1. Zr3C2Te (P63/mmc): DFT-r2SCAN energy of formation -1.02 eV per atom
2. Sn8Ga11Mg8As27 (I-4): DFT-r2SCAN energy of formation -0.39 eV per atom
3. In31FeO48 (R-3): DFT-r2SCAN energy of formation -1.84 eV per atom
4. Sc4La4PS10Cl (P1): DFT-r2SCAN energy of formation -2.31 eV per atom
5. Ca6Mg6Pd6H (P-6), no spin: DFT-r2SCAN energy of formation -0.57 eV per atom
6. Rh16(BO3)15(NO3) (R3): B3LYP energy of formation -1.75 eV per atom
7. W2N3 (P-31m): DFT-r2SCAN energy of formation -0.16 eV per atom
8. NiIn8Se6 (Pnnm): r2SCAN+rVV10 energy of formation -0.48 eV per atom
9. CaP2O6N2H6 (P21/c): r2SCAN+rVV10 energy of formation -1.68 eV per atom
10. Cu3SiTe4 (I-42m): HSEsol energy of formation -0.17 eV per atom
11. LiMgRuAl (F-43m): DFT-r2SCAN energy of formation -0.27 eV per atom
12. Sr11Si4O19 (I-4m2): DFT-r2SCAN energy of formation -3.14 eV per atom
13. Cs2HgSnSe4 (C2/c): r2SCAN+rVV10 energy of formation -0.91 eV per atom
14. VCuKRbSe4 (C2/c): r2SCAN+rVV10 energy of formation -1.05 eV per atom
15. ordered Sr0.5Ca0.5O2H (P-1): DFT-r2SCAN energy of formation -2.02 eV per atom
16. Sc2Hf2ZrSi3 (P4/mbm): DFT-r2SCAN energy of formation -0.73 eV per atom